First-principles data

1. 4H-SiC, Ti_i, 4H polytype, charge +1, spin 3/2, about C3v symmetry, nucleus: C with 4 Si at 1.86 to 1.89 Å, 3.94 Å from the atom with the most spin, mean of 3 alike: DD-PBE0 on HSE06 geometries isotropic ¹³C hyperfine coupling a 5.04 MHz, axial ¹³C hyperfine coupling b (A∥ = a + 2b) 0.31 MHz, net spin on the atom (in its Voronoi cell) 0.009 electrons